HSE06 on r²SCAN geometries gives interstitial germanium atom at a 90° Shockley partial dislocation in Ge (space group Fd3̄m, #227) (Burgers vector 1/6⟨112⟩, line along ⟨110⟩, glide plane (111), core structure: glide set, with the single-period reconstruction, one defect per 16.1 Å of line) (remark: the same calculation in r2SCAN missed its lab check in Si; may include the metastable core's own relaxation; an electronic state is unsure) a dislocation binding energy for a Fermi level 0.04 eV above the valence band maximum, positive if attractive of 1.66 eV and a dislocation binding energy for a Fermi level 0.61 eV above the valence band maximum, positive if attractive of 2.39 eV.

HSE06 on r²SCAN geometries gives Cd on Al's site at the Al core of the 90° Shockley partial in AlSb (space group F-43m) (Burgers vector 1/6⟨112⟩, line along ⟨110⟩, glide plane (111), core structure: glide set, with the double-period reconstruction, one defect per 17.5 Å of line) (remark: the same calculation in r2SCAN missed its lab check in Si; includes the potential of a charged line, which depends on the cell) a defect–dislocation interaction energy at defect charge q = -1, with attraction counted as positive of 0.08 eV.

r²SCAN on PBEsol geometries gives Cu substituting for W at a ⟨100⟩ edge dislocation in W (space group Im3̄m, #229) (Burgers vector b = ⟨100⟩, ξ = ⟨011⟩, glide on (011), linear defect density of 1 per 8.9 Å) (remark: this method missed its lab check) a dislocation binding energy Eb (Eb > 0 means attraction) of 2.21 eV.

HSE06 on r²SCAN geometries gives substitutional Re on the Si site at a perfect 60° dislocation in Si (space group Fd3̄m, #227) (Burgers vector 1/2⟨110⟩, line along ⟨110⟩, glide plane (111), core structure: glide set, with a 5/7 ring and its core atoms paired along the line, one defect per 15.4 Å of line) (remark: the same calculation in r2SCAN missed its lab check) a dislocation binding energy for a Fermi level 0.23 eV above the valence band maximum, positive if attractive of 1.16 eV and a dislocation binding energy for a Fermi level 0.73 eV above the valence band maximum, positive if attractive of 1.17 eV.

dielectric-dependent r²SCAN hybrid on r²SCAN geometries predicts that Cu_i at the mixed-type threading dislocation (b = a+c) in ZnO (space group P6₃mc, #186) (b = (1/3)⟨11-23⟩, u = [0001], gliding on (11̄00), lowest-energy core of those found, linear defect density 1/(10.4 Å)) (remark: the same calculation in r2SCAN missed its lab check in Si; may not be converged with the cell's size) has a defect–dislocation interaction energy at defect charge q = +1, with attraction counted as positive of 1.84 eV.

dielectric-dependent r²SCAN hybrid on r²SCAN geometries predicts that oxygen interstitial at the Lomer edge dislocation in C (space group Fd3̄m, #227) (Burgers vector 1/2⟨110⟩, line along ⟨110⟩, glide plane (001), core structure: 5/7 ring, one defect per 10.1 Å of line) (remark: the same calculation in r2SCAN missed its lab check in Si; the crystal between the cell's cores is strongly sheared) has a defect–dislocation interaction energy at defect charge q = 0, with attraction counted as positive of 7.95 eV.

dielectric-dependent r²SCAN hybrid on r²SCAN geometries predicts that the Ga vacancy at the P-core 30° Shockley partial in GaP (space group F4̄3m, #216) (Burgers vector 1/6⟨112⟩, line along ⟨110⟩, glide plane (111), core structure: glide set, with its core atoms paired along the line, one defect per 15.4 Å of line) (remark: the same calculation in r2SCAN missed its lab check in Si; includes the potential of a charged line, which depends on the cell; a neighbour fills the vacancy at the core or in the bulk) has a defect–dislocation binding energy at midgap EF, q = -1 at the core and q = -2 in the bulk, positive for attraction of 1.19 eV.

HSE06 on r²SCAN geometries gives tellurium on the arsenic sublattice at the As core of a vacancy-type Frank partial in GaAs (space group F4̄3m, #216) (b = 1/3⟨111⟩, line direction ⟨110⟩, stacking fault on (111), lowest-energy core structure found, one defect per 16.0 Å of dislocation line) (remark: the same calculation in r2SCAN missed its lab check in Si; includes the potential of a charged line, which depends on the cell) a defect–dislocation interaction energy at defect charge q = +1, with attraction counted as positive of 0.64 eV.

r²SCAN predicts that Sn_In substitutional defect at a 30° Shockley partial with In core in InP (space group F4̄3m, #216) (Burgers vector 1/6⟨112⟩, line along ⟨110⟩, glide plane (111), core structure: glide set, with its core atoms paired along the line, one defect per 16.7 Å of line) (remark: this method missed its lab check in Si; includes the potential of a charged line, which depends on the cell) has a defect–dislocation interaction energy at defect charge q = +1, with attraction counted as positive of 0.74 eV.

RPBE on PBEsol geometries predicts that Ta-site Re impurity at the screw dislocation (b = 1/2⟨111⟩) in Ta (space group Im3̄m, #229) (1/2⟨111⟩ dislocation, line along ⟨111⟩, one defect every 8.5 Å along the dislocation) (remark: the same calculation in r2SCAN missed its lab check; only the best place tried, as it's hardly bound or is repelled) has a dislocation binding energy Eb (Eb > 0 means attraction) of -0.02 eV.

r²SCAN predicts that Cl replacing S at a full screw dislocation in ZnS (space group F4̄3m, #216) (Burgers vector 1/2⟨110⟩, line along ⟨110⟩, core structure: shuffle set, in the middle of a six-membered ring, one defect per 15.2 Å of line) (remark: this method missed its lab check in Si; the core shifts or is rebuilt, so it depends on the defects' spacing) has a defect–dislocation interaction energy at defect charge q = +1, with attraction counted as positive of 0.60 eV.

r²SCAN gives interstitial Zn at the Sb core of the 90° Shockley partial in GaSb (space group F-43m) (Burgers vector 1/6⟨112⟩, line along ⟨110⟩, glide plane (111), core structure: glide set, with the double-period reconstruction, one defect per 17.3 Å of line) (remark: this method missed its lab check in Si; the core shifts or is rebuilt, so it depends on the defects' spacing; includes the potential of a charged line, which depends on the cell) a defect–dislocation binding energy at midgap EF, q = -2 at the core and q = 0 in the bulk, positive for attraction of 1.20 eV.

r²SCAN predicts that O interstitial at the Si core of the vacancy-type Frank partial in SiC (space group P6₃mc, #186) (4H polytype, b = 1/4[0001], line direction ⟨11-20⟩, fault plane (0001), lowest-energy core found, one defect every 12.3 Å along the line) (remark: this method missed its lab check in Si; the clean core has a lower form, which was corrected for) has a dislocation binding energy for a Fermi level 0.57 eV above the valence band maximum, positive if attractive of 6.10 eV and a dislocation binding energy for a Fermi level 1.74 eV above the valence band maximum, positive if attractive of 5.75 eV.

RPBE on PBEsol geometries predicts that Re_Ir at the 1/2⟨110⟩ edge dislocation in Ir (space group Fm3̄m, #225) (dislocation with b = 1/2⟨110⟩ lying along ⟨112⟩ in the (111) slip plane, defect–image distance 9.4 Å along the line) (remark: the same calculation in r2SCAN missed its lab check in other metals) has a dislocation binding energy Eb (Eb > 0 means attraction) of 0.19 eV.

r²SCAN predicts that H_i at the 30° Cd-core Shockley partial in CdTe (space group F4̄3m, #216) (Burgers vector 1/6⟨112⟩, line along ⟨110⟩, glide plane (111), core structure: glide set, unreconstructed, one defect per 18.5 Å of line) (remark: this method missed its lab check in Si; includes the potential of a charged line, which depends on the cell) has a defect–dislocation binding energy at midgap EF, q = -1 at the core and q = +1 in the bulk, positive for attraction of 0.82 eV, a defect–dislocation interaction energy at defect charge q = +1, with attraction counted as positive of -0.06 eV and a defect–dislocation interaction energy at defect charge q = -1, with attraction counted as positive of 1.68 eV.

RPBE on PBEsol geometries predicts that Cr solute substituting for Pt at the 60° dislocation with Burgers vector 1/2⟨110⟩ in Pt (space group Fm3̄m, #225) (dislocation with b = 1/2⟨110⟩ lying along ⟨110⟩ in the (111) slip plane, defect–image distance 8.3 Å along the line) (remark: the same calculation in r2SCAN missed its lab check in other metals) has a dislocation binding energy Eb (Eb > 0 means attraction) of 0.02 eV.

HSE06 on r²SCAN geometries gives Cr replacing Al at an edge-type threading dislocation with an a-type Burgers vector in AlN (space group P6₃mc, #186) (Burgers vector 1/3⟨11-20⟩, line along [0001], glide plane (1-100), core structure: 4 ring, one defect per 10.0 Å of line) (remark: the same calculation in r2SCAN missed its lab check in Si; the clean core has a lower form, which was corrected for) a dislocation binding energy for a Fermi level 0.5 eV above the valence band maximum, positive if attractive of 0.69 eV and a dislocation binding energy for a Fermi level 3.72 eV above the valence band maximum, positive if attractive of 2.57 eV.

r²SCAN predicts that O_As at the B core of the 90° Shockley partial dislocation in BAs (space group F4̄3m, #216) (Burgers vector 1/6⟨112⟩, line along ⟨110⟩, glide plane (111), core structure: glide set, with the double-period reconstruction, one defect per 13.5 Å of line) (remark: this method missed its lab check in Si; includes the potential of a charged line, which depends on the cell) has a dislocation binding energy for a Fermi level 0.11 eV above the valence band maximum, positive if attractive of 2.47 eV and a dislocation binding energy for a Fermi level 0.54 eV above the valence band maximum, positive if attractive of 2.04 eV.

dielectric-dependent r²SCAN hybrid on r²SCAN geometries gives interstitial H at the As core of the 90° Shockley partial in AlAs (space group F-43m) (Burgers vector 1/6⟨112⟩, line along ⟨110⟩, glide plane (111), core structure: glide set, with the double-period reconstruction, one defect per 16.1 Å of line) (remark: the same calculation in r2SCAN missed its lab check in Si; includes the potential of a charged line, which depends on the cell) a defect–dislocation interaction energy at defect charge q = -1, with attraction counted as positive of 1.38 eV.

r²SCAN gives iron on the gallium site at the undissociated basal-plane screw dislocation in GaN (space group P6₃mc, #186) (Burgers vector 1/3⟨11-20⟩, line along ⟨11-20⟩, core structure: shuffle set, in the middle of a six-membered ring, one defect per 12.7 Å of line) (remark: this method missed its lab check in Si) a defect–dislocation interaction energy at defect charge q = 0, with attraction counted as positive of 0.44 eV and a defect–dislocation interaction energy at defect charge q = +1, with attraction counted as positive of 0.80 eV.

RPBE on PBEsol geometries predicts that Ir substituting for Mo at a ⟨100⟩ edge dislocation in Mo (space group Im3̄m, #229) (Burgers vector b = ⟨100⟩, ξ = ⟨011⟩, glide on (011), linear defect density of 1 per 8.9 Å) (remark: the same calculation in r2SCAN missed its lab check in other metals) has a dislocation binding energy Eb (Eb > 0 means attraction) of 1.37 eV.

HSE06 on r²SCAN geometries predicts that Cl_Te at the Zn core of the 30° Shockley partial dislocation in ZnTe (space group F4̄3m, #216) (Burgers vector 1/6⟨112⟩, line along ⟨110⟩, glide plane (111), core structure: glide set, unreconstructed, one defect per 17.3 Å of line) (remark: the same calculation in r2SCAN missed its lab check in Si; includes the potential of a charged line, which depends on the cell) has a defect–dislocation binding energy at midgap EF, q = -1 at the core and q = +1 in the bulk, positive for attraction of 0.22 eV, a defect–dislocation interaction energy at defect charge q = +1, with attraction counted as positive of -0.11 eV and a defect–dislocation interaction energy at defect charge q = -1, with attraction counted as positive of 1.57 eV.